Cr3Li2O8Ti in C2/m was studied in HSE, where its computed least direct gap equals 1.80 eV, its density equals 4.08 g/cm³ and its energy above competing phases equals 23 meV/atom.
Within r2SCAN+rVV10, V3S4 in P63/m (no spin) is found to have a formation energy of -1.18 eV per atom.
Au2O7Se2 in Pba2 was studied in r2SCAN+rVV10, where its formation energy equals -0.51 eV per atom.
Li3Au2In3 in R3m was studied in r²SCAN, where its computed band gap equals 0.00 eV.
AlZr2 in I4/mcm was studied in RPBE, where its adsorption energy of O by RPBE equals -2.895 eV.
Within HSE06 with spin-orbit coupling where it matters, over all directions, rhombohedral AlBiO3 is found to have an electron effective mass of 0.50 electron masses.
Within vdW-DF-cx, Nb2PtTe6 in C2/m is found to have a density of 8.26 g/cm³, an energy above competing phases of 32 meV/atom and a states at Fermi level of 0.45 per eV per atom.
Within r2SCAN+rVV10, the (0001) Bi2Ca2Te5 surface in P-3m1 is found to have a surface energy of 0.15 J/m².